Calculated properties

At the PBEsol level, SrMg2Hg2 (space group I4/mmm) (remark: without LO-TO splitting) shows a highest optical phonon frequency at Γ of 240 cm-1.
According to PBEsol, Ba2SrIn3Ge3H3 (space group R3) (constrained to the Ba2SrIn3Sn3H3 lattice) has a median optical transition energy E_med of 1.943 eV.
According to r2SCAN+D3(BJ), NbSn4S6Se4 (space group P3m1) (under +3.6% shear between [11-20] and [1-100]) has an electronic density of states near the Fermi level (within about 0.4 eV) of 0.172 states/eV per atom, a strain energy E_s of 4.689 meV per atom and a tangential stress of 1.768 GPa.
According to r2SCAN+D4, C4H12Si (space group Pnma) (under 2 GPa) has a hole eff. mass (directional harmonic avg.) of 1.654 m_e.
At the PBEsol0 level, In2AlGa5P6As2 (space group Pm) shows a calculated band gap of 2.29 eV.
According to PET-OMat-S+D3(BJ) (machine-learned potential), C5H5BrClN (space group Pca21) (under 1 GPa) (remark: without LO-TO splitting) has a highest optical phonon frequency at Γ of 3177 cm-1.
According to ωB97X, CaAgSb (space group Pnma) (biaxial ε_∥ = +0.5%, (001) plane) has a strong-absorption onset (α = 10 μm⁻¹) of 5.301 eV, a R(589 nm) of 20.37 %, a n at 589 nm of 2.645, an imaginary part of the refractive index at 589 nm of 0.000, a n at 193 nm of 4.314 and an imaginary part of the refractive index at 193 nm of 1.689.
At the r2SCAN level, indium monotelluride (space group Fm-3m) (under 1.5 GPa) shows an a-axis lattice constant of 6.168 Å, a theoretical density of 6.860 g/cm3, an average nearest-neighbour interatomic distance of 3.084 Å and a mean Te-site bond distance (CN = 6) of 3.084 Å. Experimentally, InTe (I4/mcm) at ambient pressure has a density of 6.29 g/cm³ (298 K). Experimentally, InTe (NaCl type, Fm-3m) has a = 6.154 Å (metastable, retained from high pressure, X-ray powder diffraction).